Calculated properties

Formula  Space group  Case  Theory  Remark  Result
tungsten silicide  I4/mmm, No. 139  vacancy-assisted In migration, on Si's site, paired with a vacancy of Si, rich limits set by the pure elements or spontaneous vacancies, ignoring other compounds  PBEsol on r2SCAN geometries  the same calculation in r2SCAN missed its lab check; may not be converged with the cell's size; diffusion in real samples may be far faster  diffusion activation energy at the equilibrium vacancy concentration under W-rich conditions 2.30 eV; diffusion activation energy at the equilibrium vacancy concentration under Si-rich conditions 2.97 eV
ordered Sc<sub>0.125</sub>Al<sub>0.875</sub>N  Cm, No. 8  Mg interstitial (Mg<sub>i</sub>), an ordered alloy  DD-RSH-CAM  a lower state may be missing; the carriers may be the host's own; this method missed its lab check on levels  PL FWHM (300 K, hole capture, initial charge +1) 0.73 eV
reaction Ru(cymene)(chd)* → Ru(cyclo[CH2CHCHCHCHCH])(cymene)* + H* on Ru(0001)  -  chd: 1,3-cyclohexadiene, cymene: p-cymene  RPBE//rev-vdW-DF2  -  TS energy vs. gas-phase reactant 1.20 eV
breaking of the silicon-silicon bond in Si(SiH<sub>3</sub>)(OH)F-SiH<sub>3</sub> (a molecular model of silicon) by the OH⁻ ion in water  -  3 further explicit waters, etchant at 1 mol/L, associative path  LC-ωPBE-D3(BJ)/SMD//B3LYP-D4  this method missed its lab check; the change with temperature is unreliable  log10 of the pseudo-first-order Eyring rate constant per bond in s⁻¹ at 80 °C and 1 mol/L etchant 6.2
the second transition state in the aqueous cleavage of the Si-Si bond of SiH(SiH3)2-SiH3 (a cluster model of silicon) by HO2⁻ (keeping its O-O bond)  -  3 further explicit waters, etchant at 1 mol/L, associative path; at this point: Si-Si breaks and H transfer  B3LYP-D4/C-PCM  -  length of the Si–Si bond to the leaving group 2.783 Å; imag. freq. (abs. value) 141 1/cm
oxidative addition reaction RhCl(CO)<sub>2</sub> + SiH<sub>2</sub>Cl<sub>2</sub> → Rh(SiH<sub>2</sub>Cl)Cl<sub>2</sub>(CO)<sub>2</sub> in the gas phase  -  -  PBE0-D3(BJ)//ωB97X-D3(BJ)  the same calculation in ωB97M-V missed its lab check on transition metals' reaction enthalpies  Δ<sub>r</sub>H(298 K) -39.2 kJ mol⁻¹
clean alpha-Al<sub>2</sub>O<sub>3</sub> (0001)  -  ordered monolayer of the thiol C12H10S (R-SH → RS* + H*, R = biphenyl-4-yl, H* on a surface anion), 2.56 molecules per nm², 1 per cell  optB88-vdW on rev-vdW-DF2 geometries  this kind of calculation missed its lab check; such changes were mostly too negative  work function shift ΔΦ on coating (vacuum-level step, excluding band bending) -0.57 eV
reaction cyclo[CCHCHCHCH]* → cyclo[CCCHCHCH]* + H* on Al/Sc-terminated Al3Sc(111) precovered with 13.8 Al per nm²  -  1.16 nm² cell  RPBE//rev-vdW-DF2  the surface itself rearranges; an adsorbed state may be short-lived  reverse activation energy relative to the separately adsorbed products 0.72 eV
the gas-phase ion-pair formation e⁻ + ReO3(OH) → ReO3⁺ + OH⁻ + e⁻  -  -  B2GP-PLYP-D3(BJ)//ωB97X-D3(BJ)  not checked against measurements  thermochemical threshold E<sub>th</sub>(0 K) 13.18 eV
Ti(CH3CH(CH3)O)4 adsorbed on Si-terminated C54-TiSi2(111) precovered with 17.6 Ti per nm²  -  1.82 nm² cell  rev-vdW-DF2  an adsorbed state may be short-lived  shortest titanium-titanium bond from adsorbate to surface 2.66 Å; shortest adsorbate-to-substrate O–Ti bond distance 2.02 Å; shortest adsorbate-to-substrate C–Ti bond distance 2.67 Å; length of the longest C-C bond within the adsorbed species 1.53 Å; maximum Ti-O bond length within the adsorbate 2.22 Å; maximum C-O bond length within the adsorbate 1.46 Å
amorphous ternary oxide containing indium and zinc in a mole ratio of 1 to 3  -  O atom (neighbours Zn at 1.97 Å (which has 4 O), Zn at 2.03 Å (4 O), Zn at 2.15 Å (4 O), In at 2.19 Å (4 O); 3.52 Å from the defect) at an O vacancy (charge +1; the missing O was bonded to 2 In and 1 Zn; nearest metals Zn at 1.8 Å, In at 2.2 Å, In at 2.3 Å, Zn at 3.2 Å and Zn at 3.3 Å)  r²SCAN  a learned potential made the glass; it may ionize in a larger cell; this form is never the stable one in HSE06  l = 0 component of the spin population in the atom's PAW augmentation sphere 0.005 electrons; p-orbital spin population in the atom's PAW sphere 0.054 electrons
(0001)-oriented hexagonal La<sub>2</sub>O<sub>3</sub> with a hydroxylated surface carrying 10.0 OH sites per nm²  -  O atom (in CH3O3S; bonded to S, and to La of the surface; accepting an H bond from O) of the adsorbed product of the step OH* + MeSO3H → O3SMe* + H2O, coverage 0.83 per nm²  r2SCAN ΔSCF on r2SCAN+rVV10 geometries  its lab check passed, but had no case like this; one of several forms of this termination; the surface is metastable, as it has a lower form; the substrate's O line converged slowly; the product may have lower forms  O 1s initial-state shift vs. the substrate line 2.43 eV
α-cristobalite SiO2(101) with 4.9 Si-CH3 per nm²  -  etch step (*O)3Si(CH3) + HCl(g) → (*O)3SiCl + CH4(g) (HCl replacing CH3), 1.63 nm² cell  r2SCAN+rVV10  -  highest occupied orbital energy ε<sub>HOMO</sub> of the slab relative to E<sub>vac</sub> (post-step, any volatile product removed) -7.53 eV; lowest unoccupied eigenvalue of the reacted slab, referenced to the vacuum level, with no gas-phase products present -0.76 eV; Δμ per cell along the outward normal (final minus initial surface, any gaseous product removed) -0.21 e Å
gas-phase reaction WCl3(NMe2)3 → WCl3(NMe2)2 + NMe2  -  -  PBE0-D3(BJ)  -  d<sub>reactant</sub>(W-N), leaving ligand 1.968 Å; summed Wiberg-Mayer bond order to the departing ligand 1.08; relaxed force constant of the bond that breaks 338 N/m; atoms-in-molecules (AIM) charge on the leaving ligand in the reactant -0.26 e; bond snapping energy (electronic, unrelaxed fragments) 279 kJ mol⁻¹
non-defect O atom near the interface of a-InGaZn<sub>4</sub>O<sub>7</sub> with an a-HfO<sub>2</sub> overlayer  -  2.7 Å into the amorphous InGaZn4O7 from interface 1, total charge +1, reaction: O-H → H on another O, sought towards the channel's middle  HISS + transition-state theory with a kT/h prefactor  one path at one site in one model; not checked against measurements  decadic logarithm of the forward rate constant in 1/s, corrected for zero-point energy, at 125 °C 8.7; decadic logarithm of the forward rate constant in 1/s, corrected for zero-point energy, at 400 °C 10.6; log10 of the ZPE-corrected reverse rate constant in s⁻¹ at 125 °C 9.3; log10 of the ZPE-corrected reverse rate constant in s⁻¹ at 400 °C 11.0
Cl–I pair (neutral atoms, isolated)  -  lowest electronic state found, relative to the separate atoms  scalar-relativistic ωB97M-V  not checked against measurements  potential energy of interaction with the atoms 0.25 Å apart 9368.9 eV; potential energy of interaction with the atoms 0.3 Å apart 6238.6 eV; potential energy of interaction with the atoms 0.35 Å apart 4215.4 eV; potential energy of interaction with the atoms 0.4 Å apart 2960.5 eV; potential energy of interaction with the atoms 0.45 Å apart 2154.7 eV; potential energy of interaction with the atoms 0.5 Å apart 1618.8 eV
trigonal tellurium  -  substitutional F (FTe)  DD-RSH-CAM  -  nearest-neighbor F-Te distance (charge state +1) 1.98 Å; F dopant offset from the lattice site at q = +1 1.14 Å; nearest-neighbor F-Te distance (charge state 0) 1.98 Å; F dopant offset from the lattice site at q = 0 1.12 Å; nearest-neighbor F-Te distance (charge state -1) 1.97 Å; F dopant offset from the lattice site at q = -1 1.17 Å
O interstitial in 1:3:6 (In:Ga:Zn) amorphous In-Ga-Zn oxide  -  at a site where it rests at charge 0 as a peroxide ion, with O bonded to Zn at 1.96 Å, Zn at 1.98 Å, and O bonded to Zn at 2.01 Å, Zn at 2.07 Å  HSE06 (relaxed in HSE06)  a learned potential made the glass; not checked against measurements, and a related check on crystals missed; one site in one model; includes a lasting rearrangement of the glass  (-/0) thermodynamic transition level below the conduction band edge 0.95 eV; (2-/0) thermodynamic transition level above the valence band edge 1.62 eV; (-/0) thermodynamic transition level above the valence band edge 1.84 eV
dissociation of adsorbed CH<sub>3</sub>CO into adsorbed CH<sub>2</sub>CO and H on Mo(110)  -  -  harmonic transition-state theory on rev-vdW-DF2  this method missed its lab check on barriers  200 °C forward rate constant, log10(k/s⁻¹) 9.1; 300 °C forward rate constant, log10(k/s⁻¹) 9.6; 400 °C forward rate constant, log10(k/s⁻¹) 10.0; log10(k<sub>rev</sub>/s⁻¹) at 300 °C, per site at unit coverages 7.3
the gas-phase dissociative electron attachment e⁻ + C2F3I → CFI⁻ + CF2  -  parent molecule: trifluoroiodoethylene  PBE0-D3(BJ)//ωB97X-D3(BJ)  not checked against measurements  thermochemical threshold E<sub>th</sub>(0 K) 2.32 eV
amorphous ternary oxide containing indium and zinc in a mole ratio of 1 to 1  -  O atom (bonded to 3 In and 1 Zn at 1.93 to 2.30 Å), defect-free, quenched sample 1  LAK on r2SCAN geometries  such values missed their lab check; a learned potential made the glass  ¹⁷O QCC (C_Q) -2.34 MHz
non-crystalline InGaZnO<sub>4</sub>  -  Zn atom (bonded to 4 O; to 5 O without the defect; 1.90 Å from the defect) at an O vacancy (charge 0; the missing O was bonded to 1 In and 3 Zn; nearest metals Zn at 1.7 Å, Zn at 1.9 Å, In at 2.0 Å, Zn at 2.5 Å and Ga at 3.5 Å)  LAK on r2SCAN geometries  such values missed their lab check; a learned potential made the glass; it may ionize in a larger cell  ⁶⁷Zn NMR quadrupolar coupling parameter C_Q 31.4 MHz
C<sub>2</sub>H<sub>6</sub> adsorbed on tetragonal MoSi<sub>2</sub>(110) with mixed Mo/Si termination  -  -  rev-vdW-DF2  -  ΔZPE of adsorption 0.01 eV; Bader charge on the adsorbate (net) -0.02 e; ΔΦ<sub>ads</sub> at an area of 1.25 nm² per adsorbate -0.30 eV; largest harmonic frequency of the adsorbed species 3028 1/cm
amorphous In-Ga-Zn oxide (In:Ga:Zn = 2:1:3)  -  random atom, defect-free  HSE06 ΔSCF on r2SCAN geometries  not checked against measurements; a learned potential made the glass  average O 1s binding energy of the 4 sites bonded to 3 In and 1 Zn minus the average for O in the defect-free film -0.06 eV; mean O 1s core-level binding-energy shift over the 3 sites bonded to 1 In, 1 Ga and 2 Zn (relative to the O mean in the defect-free film) 0.09 eV; mean Zn 2p core-level binding-energy shift over 4 sites (relative to the Zn mean in the defect-free film) 0.25 eV; ΔBE(Zn 2p) relative to the Zn mean in the defect-free film (min of 4 sites) -0.05 eV; maximum ΔE<sub>B</sub>(Zn 2p) over 4 sites, referenced to the mean for Zn in the defect-free film 0.90 eV; 1σ width of the Zn 2p core-level shift (CLS) distribution for 4 sites 0.43 eV